DFT results

the intermediate in the aqueous cleavage of the Ge-H bond of Ge(OH)3-H by HF, 3 further explicit waters, etchant at 1 mol/L, associative path; at this point: adduct / ωB97M-V/SMD//B3LYP-D4 / Ge–H(leaving group) Wiberg bond index 0.86 / IAO partial charge of the central Ge 1.50 e / partial charge on the leaving hydrogen from intrinsic atomic orbital analysis -0.14 e / WBI of the newly formed Ge–F bond 0.42
the intermediate in the aqueous oxidation of the Ge-H bond of GeH(SiH3)(OH)-H (a cluster model of SiGe) by HO2⁻, 3 further explicit waters, etchant at 1 mol/L, multistep oxidation; at this point: adduct / ωB97M-V/SMD//B3LYP-D4 / Ge–H(leaving group) Wiberg bond index 0.92 / IAO partial charge of the central Ge 0.64 e / partial charge on the leaving hydrogen from intrinsic atomic orbital analysis -0.12 e
transition state in the aqueous cleavage of the Ge-H bond of GeH(SiH3)2-H (a cluster model of SiGe) by F⁻, 3 further explicit waters, etchant at 1 mol/L, direct path with no adduct; at this point: Ge-O forms, Ge-H breaks and H transfer / ωB97M-V/SMD//B3LYP-D4 / Ge–H(leaving group) Wiberg bond index 0.04 / IAO partial charge of the central Ge 0.51 e / partial charge on the leaving hydrogen from intrinsic atomic orbital analysis -0.54 e / Wiberg bond order (WBO) of the forming germanium–oxygen bond 0.04
transition state in the aqueous oxidation of the Ge-H bond of GeH2(GeH3)-H (a cluster model of germanium) by HO2⁻, 3 further explicit waters, etchant at 1 mol/L, one-step oxidation; at this point: Ge-O forms, H-O forms, Ge-H breaks and O-O breaks / ωB97M-V/SMD//B3LYP-D4 (remark: probably too high, as this functional overestimates saddles with a long O-O bond) / Ge–H(leaving group) Wiberg bond index 0.60 / IAO partial charge of the central Ge 0.28 e / partial charge on the leaving hydrogen from intrinsic atomic orbital analysis 0.08 e / Wiberg bond order (WBO) of the forming germanium–oxygen bond 0.19
second transition state in the aqueous oxidation of the Ge-H bond of Ge(GeH3)2F-H (a cluster model of germanium) by HO2⁻, 3 further explicit waters, etchant at 1 mol/L, multistep oxidation; at this point: H-O forms, Ge-H breaks, O-O breaks and H transfer / ωB97M-V/SMD//B3LYP-D4 (remark: probably too high, as this functional overestimates saddles with a long O-O bond) / Ge–H(leaving group) Wiberg bond index 0.55 / IAO partial charge of the central Ge 0.77 e / partial charge on the leaving hydrogen from intrinsic atomic orbital analysis -0.10 e
the transition state in the aqueous oxidation of the Ge-H bond of GeH(GeH3)2-H (a cluster model of germanium) by H2O2 with H3O⁺, 3 further explicit waters, etchant at 1 mol/L, its parts already together, one-step oxidation; at this point: Ge-O forms, H-O forms, Ge-H breaks, O-O breaks and H transfer / ωB97M-V/SMD//B3LYP-D4 / Ge–H(leaving group) Wiberg bond index 0.72 / IAO partial charge of the central Ge 0.20 e / partial charge on the leaving hydrogen from intrinsic atomic orbital analysis -0.01 e / Wiberg bond order (WBO) of the forming germanium–oxygen bond 0.10
GeH(GeH3)(OH)-H in water, before any attack on the bond shown by the dash / ωB97M-V/SMD//B3LYP-D4 / Ge–H(leaving group) Wiberg bond index 0.93 / IAO partial charge of the central Ge 0.71 e / partial charge on the leaving hydrogen from intrinsic atomic orbital analysis -0.11 e / HOMO level -9.608 eV / lowest virtual orbital energy εL (possibly a diffuse state) 1.107 eV
first transition state in the aqueous cleavage of the Ge-H bond of Ge(GeH3)2F-H (a cluster model of germanium) by OH⁻, 3 further explicit waters, etchant at 1 mol/L, associative path; at this point: Ge-O forms and 2 H transfers / ωB97M-V/SMD//B3LYP-D4 / Ge–H(leaving group) Wiberg bond index 0.94 / IAO partial charge of the central Ge 0.61 e / partial charge on the leaving hydrogen from intrinsic atomic orbital analysis -0.09 e / Wiberg bond order (WBO) of the forming germanium–oxygen bond 0.15
transition state in the aqueous oxidation of the Ge-H bond of GeH(GeH3)2-H (a cluster model of germanium) by HO2⁻, no further explicit waters, etchant at 1 mol/L, one-step oxidation; at this point: Ge-O forms, H-O forms, Ge-H breaks and O-O breaks / ωB97M-V/SMD//B3LYP-D4 (remark: probably too high, as this functional overestimates saddles with a long O-O bond) / Ge–H(leaving group) Wiberg bond index 0.60 / IAO partial charge of the central Ge 0.11 e / partial charge on the leaving hydrogen from intrinsic atomic orbital analysis 0.11 e / Wiberg bond order (WBO) of the forming germanium–oxygen bond 0.21
the second transition state in the aqueous cleavage of the Ge-H bond of GeH(SiH3)(OH)-H (a cluster model of SiGe) by HF2⁻, 3 further explicit waters, etchant at 1 mol/L, associative path; at this point: Ge-H breaks and H transfer / ωB97M-V/SMD//B3LYP-D4 / Ge–H(leaving group) Wiberg bond index 0.32 / IAO partial charge of the central Ge 0.93 e / partial charge on the leaving hydrogen from intrinsic atomic orbital analysis -0.26 e
first transition state in the aqueous oxidation of the Ge-H bond of Ge(SiH3)2F-H (a cluster model of SiGe) by H2O2, 3 further explicit waters, etchant at 1 mol/L, multistep oxidation; at this point: Ge-O forms and 2 H transfers / ωB97M-V/SMD//B3LYP-D4 / Ge–H(leaving group) Wiberg bond index 0.93 / IAO partial charge of the central Ge 0.53 e / partial charge on the leaving hydrogen from intrinsic atomic orbital analysis -0.10 e / Wiberg bond order (WBO) of the forming germanium–oxygen bond 0.35
intermediate in the aqueous oxidation of the Ge-H bond of GeH(GeH3)(OH)-H (a cluster model of germanium) by HO2⁻, 3 further explicit waters, etchant at 1 mol/L, multistep oxidation; at this point: adduct / ωB97M-V/SMD//B3LYP-D4 / Ge–H(leaving group) Wiberg bond index 0.93 / IAO partial charge of the central Ge 0.68 e / partial charge on the leaving hydrogen from intrinsic atomic orbital analysis -0.12 e
first transition state in the aqueous cleavage of the Ge-H bond of Ge(GeH3)(OH)2-H (a cluster model of germanium) by HF2⁻, 3 further explicit waters, etchant at 1 mol/L, associative path; at this point: Ge-F forms / ωB97M-V/SMD//B3LYP-D4 / Ge–H(leaving group) Wiberg bond index 0.90 / IAO partial charge of the central Ge 1.04 e / partial charge on the leaving hydrogen from intrinsic atomic orbital analysis -0.11 e / Wiberg bond order (WBO) of the forming germanium–fluorine bond 0.10
aqueous GeH3-H, before any attack on the bond shown by the dash / ωB97M-V/SMD//B3LYP-D4 / Ge–H(leaving group) Wiberg bond index 0.97 / IAO partial charge of the central Ge 0.40 e / partial charge on the leaving hydrogen from intrinsic atomic orbital analysis -0.10 e / HOMO level -11.562 eV / lowest virtual orbital energy εL (possibly a diffuse state) 1.465 eV
second transition state in the aqueous oxidation of the Ge-H bond of Ge(GeH3)F2-H (a cluster model of germanium) by H2O2, 3 further explicit waters, etchant at 1 mol/L, multistep oxidation; at this point: H-O forms, Ge-H breaks and O-O breaks / ωB97M-V/SMD//B3LYP-D4 (remark: probably too high, as this functional overestimates saddles with a long O-O bond) / Ge–H(leaving group) Wiberg bond index 0.64 / IAO partial charge of the central Ge 1.20 e / partial charge on the leaving hydrogen from intrinsic atomic orbital analysis -0.03 e
second transition state in the aqueous cleavage of the Ge-H bond of GeH(SiH3)F-H (a cluster model of SiGe) by F⁻, 3 further explicit waters, etchant at 1 mol/L, associative path; at this point: Ge-F forms, Ge-H breaks and 2 H transfers / ωB97M-V/SMD//B3LYP-D4 / Ge–H(leaving group) Wiberg bond index 0.36 / IAO partial charge of the central Ge 0.93 e / partial charge on the leaving hydrogen from intrinsic atomic orbital analysis -0.28 e
the fourth transition state in the aqueous oxidation of the Ge-H bond of GeF3-H by HO2⁻, 3 further explicit waters, etchant at 1 mol/L, multistep oxidation; at this point: 2 H transfers / ωB97M-V/SMD//B3LYP-D4 / Ge–H(leaving group) Wiberg bond index 0.83 / IAO partial charge of the central Ge 1.50 e / partial charge on the leaving hydrogen from intrinsic atomic orbital analysis -0.18 e
GeH(SiH3)F-H in water, before any attack on the bond shown by the dash / ωB97M-V/SMD//B3LYP-D4 / Ge–H(leaving group) Wiberg bond index 0.94 / IAO partial charge of the central Ge 0.73 e / partial charge on the leaving hydrogen from intrinsic atomic orbital analysis -0.09 e / HOMO level -10.237 eV / lowest virtual orbital energy εL (possibly a diffuse state) 0.957 eV
the intermediate in the aqueous cleavage of the Ge-H bond of Ge(SiH3)2F-H (a cluster model of SiGe) by OH⁻, 3 further explicit waters, etchant at 1 mol/L, associative path; at this point: adduct / ωB97M-V/SMD//B3LYP-D4 / Ge–H(leaving group) Wiberg bond index 0.94 / IAO partial charge of the central Ge 0.50 e / partial charge on the leaving hydrogen from intrinsic atomic orbital analysis -0.09 e / WBI of the newly formed Ge–O bond 0.58
transition state in the aqueous cleavage of the Ge-H bond of GeH(GeH3)2-H (a cluster model of germanium) by water, 3 further explicit waters, in pure water, direct path with no adduct; at this point: Ge-O forms, Ge-H breaks and 4 H transfers / ωB97M-V/SMD//B3LYP-D4 / Ge–H(leaving group) Wiberg bond index 0.53 / IAO partial charge of the central Ge 0.35 e / partial charge on the leaving hydrogen from intrinsic atomic orbital analysis -0.29 e / Wiberg bond order (WBO) of the forming germanium–oxygen bond 0.36
first transition state in the aqueous cleavage of the Ge-H bond of Ge(SiH3)(OH)2-H (a cluster model of SiGe) by OH⁻, 3 further explicit waters, etchant at 1 mol/L, associative path; at this point: Ge-O forms and H transfer / ωB97M-V/SMD//B3LYP-D4 / Ge–H(leaving group) Wiberg bond index 0.90 / IAO partial charge of the central Ge 1.01 e / partial charge on the leaving hydrogen from intrinsic atomic orbital analysis -0.12 e / Wiberg bond order (WBO) of the forming germanium–oxygen bond 0.09
first transition state in the aqueous cleavage of the Ge-H bond of GeH3-H by OH⁻, 3 further explicit waters, etchant at 1 mol/L, associative path; at this point: Ge-O forms / ωB97M-V/SMD//B3LYP-D4 / Ge–H(leaving group) Wiberg bond index 0.78 / IAO partial charge of the central Ge 0.47 e / partial charge on the leaving hydrogen from intrinsic atomic orbital analysis -0.25 e / Wiberg bond order (WBO) of the forming germanium–oxygen bond 0.26
transition state in the aqueous cleavage of the Ge-H bond of GeH(GeH3)2-H (a cluster model of germanium) by F⁻, 1 further explicit water, etchant at 1 mol/L, direct path with no adduct; at this point: Ge-F forms, Ge-H breaks and H transfer / ωB97M-V/SMD//B3LYP-D4 / Ge–H(leaving group) Wiberg bond index 0.12 / IAO partial charge of the central Ge 0.56 e / partial charge on the leaving hydrogen from intrinsic atomic orbital analysis -0.22 e / Wiberg bond order (WBO) of the forming germanium–fluorine bond 0.50
second transition state in the aqueous oxidation of the Ge-H bond of Ge(SiH3)2F-H (a cluster model of SiGe) by peracetic acid, 3 further explicit waters, etchant at 1 mol/L, multistep oxidation; at this point: Ge-O forms, H-O forms, Ge-H breaks and O-O breaks / ωB97M-V/SMD//B3LYP-D4 (remark: probably too high, as this functional overestimates saddles with a long O-O bond) / Ge–H(leaving group) Wiberg bond index 0.66 / IAO partial charge of the central Ge 0.56 e / partial charge on the leaving hydrogen from intrinsic atomic orbital analysis 0.01 e / Wiberg bond order (WBO) of the forming germanium–oxygen bond 0.11